Simulation summary

Task: estimate the HSE06 (partly with r²SCAN force constants) + T-matrix and Boltzmann transport result for Ba substituting for In in ZnInGaO4 (R3m, #160) (orientationally averaged, ordered configuration, 1×10²⁰ cm⁻³ defects in the -1 charge state, without scattering by free carriers) (remark: the same calculation in r2SCAN missed its lab check on dopants that give free carriers; the defect's scattering is probably a little low; the real, disordered material conducts heat much less well).
Answer: lattice thermal conductivity at 200 K 31.7 W/(m K), lattice thermal conductivity at 400 K 14.5 W/(m K) and lattice thermal conductivity at 600 K 9.41 W/(m K)